Calculated properties

* C₁₅H₁₀CsNO₄ [P2₁]: r²SCAN+rVV10 bulk modulus 16 GPa
* OsLi₆RbO₆ [R3̄m]: r²SCAN shifted to the HSE06 gap refractive index at 589 nm (across c) 1.99, refractive index at 589 nm (along c) 1.94
* C₁₄H₉Cu₂N₅S₂ [P1̄]: r²SCAN+rVV10 electrons per atom (filled shells, H 1s) 0.6, band centre from the valence band top (filled shells, H 1s) -7.26 eV, electrons per atom (filled shells, S 3p) 4.4, band centre from the valence band top (filled shells, S 3p) -4.30 eV
* AgRb₂SbCl₆ [P2₁/c]: r²SCAN+rVV10 energy above hull 3 meV/atom, cohesive energy 3.08 eV/atom, density 3.56 g/cm³, formation energy with spin-orbit coupling -1.527 eV/atom
* MoInSr₂O₆ [P2₁/c]: r²SCAN+U mean spins with what they induce (Mo) 1 μB
* Be₂LaLiH₈ [P3̄]: r²SCAN field gradient Vzz (Li) -0.05 ×10²¹ V/m², field gradient's asymmetry (Li) 0.00, quadrupole coupling size (Li) 0.048 MHz, highest NQR line (Li) 0.024 MHz, field gradient Vzz (La) -10.1 ×10²¹ V/m², field gradient's asymmetry (La) 0.00
* Gd2Pd3PtSn2 [P3m1]: r²SCAN formation energy -0.92 eV per atom
* In₄AuAg₁₅ [P4/mmm]: r²SCAN permittivity at 633 nm (ε1) -20, permittivity at 633 nm (ε2) 6.9